Calculated properties

crystal & symmetry & method & result \\
\hline
stannite Cu2CdSiTe4 & - & r2SCAN+rVV10 & m_e* (∥ ab) 0.20 m0; electron m* (∥ c) 0.28 m0 \\
MgFe4P12O36 & P1 & r2SCAN+U & Fe 3d partial density of states at the Fermi level per eV per Fe atom 3.29; P 3p partial density of states at the Fermi level per eV per P atom 0.009; O 2p partial density of states at the Fermi level per eV per O atom 0.029 \\
Bi2MgCoO6 & P21/c & r2SCAN+U & average volume per atom 11.3 Å3/atom \\
TiPO4 & Pnma, orthorhombic & r2SCAN+U & site-projected magnetic moment of Ti 0.70 μB \\
Pb2AuUS5 & Cmc21, orthorhombic & r2SCAN+rVV10 & enthalpy of formation -0.87 eV per atom \\
Ta2MnCo3 & R-3m, rhombohedral & DFT (r2SCAN) & g(E_F) 1.07 per eV per atom \\
AcCrPuO6 & P-31c, trigonal & DFT (r2SCAN) & average electron effective mass 46.00 m0 \\
C6H24F6N2O2Sn & C2/m, monoclinic & r2SCAN+rVV10 & computed VBM–CBM gap 5.86 eV \\